Calculated properties

PET-OMat-S (machine-learned potential) predicts that Mg2SbN3 (C2/c) has a V/N of 13.1 Å³ per atom.